B2AsSb (#115) ((001)-plane biaxial strain: +2%) was studied in DFT (LDA), where its lowest q = 0 optical phonon frequency ν_opt (minus sign if imaginary) equals 155.8 cm⁻¹.
Ti3C2Cr (#194) was studied in PET-OMat-S (machine-learned potential), where its lowest q = 0 optical phonon frequency ν_opt (minus sign if imaginary) equals 56.30 cm⁻¹.
Within optB88-vdW, α-SnO (+2.4% biaxial strain in (001), no Poisson relaxation) is found to have a lowest q = 0 optical phonon frequency ν_opt (minus sign if imaginary) of 103.5 cm⁻¹.
Within DFT-PBEsol, Sn2GeSi (#115) (-1.5% biaxial strain in (001), no Poisson relaxation) is found to have a lowest q = 0 optical phonon frequency ν_opt (minus sign if imaginary) of 53.98 cm⁻¹.
Within SevenNet-l3i5 (machine-learned potential), CrZrHfN3 (#156) (remark: not the ground state) is found to have a lowest q = 0 optical phonon frequency ν_opt (minus sign if imaginary) of 95.70 cm⁻¹.
AlW (Cmmm) was studied in DFT (LDA), where its lowest q = 0 optical phonon frequency ν_opt (minus sign if imaginary) equals 61.82 cm⁻¹.
MgBaNa2P2O8 (#147) (-2.25% biaxial strain in (0001), no Poisson relaxation) was studied in DFT-PBE, where its lowest q = 0 optical phonon frequency ν_opt (minus sign if imaginary) equals 95.05 cm⁻¹, its average high-frequency dielectric constant equals 2.818, its n_avg (long-wavelength limit, mean over directions) equals 1.679 and its signed birefringence (nε − nω) equals -0.002.
Within MACE-MPA-0 (machine-learned potential), CuPt-ordered GaInP2 is found to have a lowest q = 0 optical phonon frequency ν_opt (minus sign if imaginary) of 67.76 cm⁻¹.
Al3NiCoIr (#156) was studied in PET-OMat-S (machine-learned potential), where its lowest q = 0 optical phonon frequency ν_opt (minus sign if imaginary) equals 146.6 cm⁻¹.
Within DFT-r2SCAN, Pb3S2Se (P-3m1) is found to have a lowest q = 0 optical phonon frequency ν_opt (minus sign if imaginary) of 35.96 cm⁻¹.
Within MACE-MPA-0 (machine-learned potential), Ga2AlNAs2 (P3m1) is found to have a lowest q = 0 optical phonon frequency ν_opt (minus sign if imaginary) of 58.50 cm⁻¹.
Within MACE-MPA-0 (machine-learned potential), Ni3GaBi (P-6m2) is found to have a lowest q = 0 optical phonon frequency ν_opt (minus sign if imaginary) of 39.83 cm⁻¹.
Within PET-MAD-S 1.6 (machine-learned potential), Ge3Si (C2/m) (-3% biaxial strain in the (001) plane, other dimensions held) is found to have a lowest q = 0 optical phonon frequency ν_opt (minus sign if imaginary) of 63.81 cm⁻¹.
Within GFN1-xTB (tight binding), Al4GaAs5 (#160) is found to have a lowest q = 0 optical phonon frequency ν_opt (minus sign if imaginary) of 36.33 cm⁻¹.
AlBN2 (#115) ((110)-plane biaxial strain: -1%) was studied in DFT-PBEsol, where its lowest q = 0 optical phonon frequency ν_opt (minus sign if imaginary) equals 421.2 cm⁻¹, its average high-frequency dielectric constant equals 4.835 and its n_avg (long-wavelength limit, mean over directions) equals 2.199.
CuOsYLu (#216) was studied in PET-MAD-S 1.6 (machine-learned potential), where its lowest q = 0 optical phonon frequency ν_opt (minus sign if imaginary) equals 100.8 cm⁻¹.
Within MACE-MPA-0 (machine-learned potential), CuAu-ordered GaInSb2 (P-4m2) (at 1.5 GPa) is found to have a lowest q = 0 optical phonon frequency ν_opt (minus sign if imaginary) of 45.72 cm⁻¹.
Ni2Pt2GeSi3 (Pm) was studied in SevenNet-0 (machine-learned potential), where its lowest q = 0 optical phonon frequency ν_opt (minus sign if imaginary) equals 55.06 cm⁻¹.
GaIn3Te2Se2 (#156) (uniaxial strain ε = -1.5% along [1-100]) was studied in r2SCAN+rVV10, where its lowest q = 0 optical phonon frequency ν_opt (minus sign if imaginary) equals 16.29 cm⁻¹.
SnGe2O6 (#15) ((001)-plane biaxial strain: +1%) was studied in PET-MAD-S 1.6 (machine-learned potential), where its lowest q = 0 optical phonon frequency ν_opt (minus sign if imaginary) equals 79.45 cm⁻¹.
HgCdSTe (#156) ((0001)-plane biaxial strain: +1.6%) was studied in DFT-PBE, where its lowest q = 0 optical phonon frequency ν_opt (minus sign if imaginary) equals 21.72 cm⁻¹.
Within DFT-PBEsol, InLi3 (#139) is found to have a lowest q = 0 optical phonon frequency ν_opt (minus sign if imaginary) of 156.6 cm⁻¹.
CuKH3 (#140) was studied in PET-OMAD-S (machine-learned potential), where its lowest q = 0 optical phonon frequency ν_opt (minus sign if imaginary) equals 91.83 cm⁻¹.
Within PET-OMat-S (machine-learned potential), BiZnCu6 (#25) (remark: doubtful: it relaxed to a cell whose proportions differ from the given one's by over 8%) is found to have a lowest q = 0 optical phonon frequency ν_opt (minus sign if imaginary) of 65.17 cm⁻¹.